First-principles data

## Ag₂CuSeBr₂ in #44
r²SCAN results
volume: 25.5 Å³/atom